Within r2SCAN, KAgP2O6 (P21/c) is found to have an average self-force constant of K of 36 N/m, an average self-force constant of Ag of 51 N/m, an average self-force constant of P of 1009 N/m and an average self-force constant of O of 370 N/m.

Within r2SCAN, full-Heusler SnPd2Lu is found to have an average self-force constant of Lu of 126 N/m, an average self-force constant of Pd of 48 N/m and an average self-force constant of Sn of 105 N/m.

Zr3Gd4O12 (P-1, No. 2) was studied in r2SCAN, where its average self-force constant of Gd equals 239 N/m, its average self-force constant of Zr equals 323 N/m and its average self-force constant of O equals 179 N/m.

Within r2SCAN+rVV10, 1T-zirconium disulfide is found to have an average self-force constant of Zr of 175 N/m and an average self-force constant of S of 128 N/m.

Within r2SCAN+rVV10, HgYCsSe3 (Cmcm, No. 63) is found to have an average self-force constant of Cs of 27 N/m, an average self-force constant of Y of 99 N/m, an average self-force constant of Hg of 87 N/m and an average self-force constant of Se of 91 N/m.

Within r2SCAN, Cd2MgS3 (Cmc2_1, No. 36) is found to have an average self-force constant of Mg of 111 N/m, an average self-force constant of Cd of 95 N/m and an average self-force constant of S of 125 N/m.

RbZn4As2P (P4/mmm) was studied in r2SCAN, where its average self-force constant of Rb equals 23 N/m, its average self-force constant of Zn equals 72 N/m, its average self-force constant of As equals 122 N/m and its average self-force constant of P equals 83 N/m.

A15 trimolybdenum silicide (Pm-3n, No. 223) was studied in r2SCAN, where its average self-force constant of Mo equals 257 N/m and its average self-force constant of Si equals 161 N/m.

Within r2SCAN, OsSr2H6 (Fm-3m, No. 225) is found to have an average self-force constant of Sr of 89 N/m, an average self-force constant of Os of 487 N/m and an average self-force constant of H of 84 N/m.

Within r2SCAN, Sr5O13P3 (P6_3/m, No. 176) is found to have an average self-force constant of Sr of 120 N/m, an average self-force constant of P of 1010 N/m and an average self-force constant of O of 297 N/m.

Within r2SCAN+rVV10, BiRb2Cs (Fm-3m, No. 225) is found to have an average self-force constant of Cs of 15 N/m, an average self-force constant of Rb of 24 N/m and an average self-force constant of Bi of 31 N/m.

Ta5GeB2 (I4/mcm) was studied in r2SCAN, where its average self-force constant of Ta equals 304 N/m, its average self-force constant of Ge equals 242 N/m and its average self-force constant of B equals 173 N/m.

In2SrAs2 (P6_3/mmc, No. 194) was studied in r2SCAN+rVV10, where its average self-force constant of Sr equals 72 N/m, its average self-force constant of In equals 109 N/m and its average self-force constant of As equals 115 N/m.

Within r2SCAN+rVV10, cesium tribromide (CsBr3) (Pnma, No. 62) is found to have an average self-force constant of Cs of 29 N/m and an average self-force constant of Br of 54 N/m.

C2H3KS3 (P2_1/c, No. 14) was studied in r2SCAN+rVV10, where its average self-force constant of K equals 31 N/m, its average self-force constant of C equals 569 N/m, its average self-force constant of H equals 221 N/m and its average self-force constant of S equals 221 N/m.

Cr4FeCuSe8 (F-43m, No. 216) was studied in r2SCAN, where its average self-force constant of Cu equals 70 N/m, its average self-force constant of Fe equals 141 N/m, its average self-force constant of Cr equals 158 N/m and its average self-force constant of Se equals 132 N/m.